{"formula": "rhombohedral Co1 F6 Np1", "sg": "No. 166", "xc": "r²SCAN+U", "shortest Co–F distance [Å]": 2.03, "shortest Np–F distance [Å]": 2.17}